At the RPBE-D3//r2SCAN+rVV10 level, atomic F adsorbed on α-cristobalite SiO2(101) with 4.9 Si-H per nm² (coverage 0.61 per nm², reacted: on 1 Si, H came loose from the slab, and in the surface 1 Si-H bond opened) (remark: not checked against measurements; other products may be lower) shows a reactive adsorption energy E_ads vs. gas-phase adsorbate (more negative = stronger binding) of -2.70 eV.
At the r2SCAN+rVV10 level, HfCp(NMe2)3 adsorbed on bare AlN(10-10) (coverage 0.59 per nm², reacted: split into HfC9H17N2 (on Al and N) and C2H6N (on Al), 1 Hf-N bond opened) (remark: not checked against measurements; other products may be lower) shows a reactive adsorption energy E_ads vs. gas-phase adsorbate (more negative = stronger binding) of -5.06 eV.
According to HSE06-D3//r2SCAN+rVV10, HF adsorbed on hydroxylated MgO(111), with 13.1 bridging OH per nm² (coverage 1.09 per nm², reacted: split into F (on Mg) and OH2 (with OH from the surface, unbound), 1 F-H bond opened) (remark: not checked against measurements; other products may be lower) has a reactive adsorption energy E_ads vs. gas-phase adsorbate (more negative = stronger binding) of -1.48 eV.
According to rev-vdW-DF2//r2SCAN+rVV10, EtSH adsorbed on bare Si(100), with buckled dimers (p(2×2)) (coverage 0.85 per nm², reacted: split into C2H5S (on Si) and H (on Si), 1 S-H bond opened) (remark: the same calculation in r2SCAN+rVV10 missed its lab check; other products may be lower) has a reactive adsorption energy E_ads vs. gas-phase adsorbate (more negative = stronger binding) of -2.54 eV.